First-principles data

Calculations on a neutral tellurium-on-tungsten antisite defect (Te_W) in WMoTe4 (space group P-6m2, No. 187) (calculated in a cell of 24 atoms) with DFT (PBE) (remark: doubtful) yield a net spin magnetization integrated over the cell of 0.222 Bohr magnetons and a largest local magnetic moment (spin contribution) of 0.094 Bohr magnetons.